Computed values

silanol-terminated alpha-cristobalite SiO₂ (101) surface (4.9 single OH/nm²) after a HF uptake of 0.6 molecules/nm², 1.63 nm² cell by HSE06//r²SCAN+rVV10 -> energy of the slab's highest occupied electronic state, with the vacuum level at zero -9.15 eV, LUMO energy of the slab with respect to the vacuum level -1.50 eV
amorphous InGaZnO4, O atom (bonded to 2 Ga and 2 Zn; 3.35 Å from the defect) at an O vacancy holding one H (charge -1; as H on metal; the missing O was bonded to 1 In and 3 Zn; nearest metals In at 1.4 Å, Zn at 2.2 Å, Zn at 2.4 Å, Zn at 3.0 Å and In at 3.2 Å) by LAK on r²SCAN geometries (remark: such values missed their lab check; a learned potential made the glass; metals trap two of the electrons, and in HSE06 such forms are almost never as stable as charge +1; includes a lasting rearrangement of the glass; the sign means little, as η is near 1) -> oxygen-17 quadrupolar coupling C_Q -4.10 MHz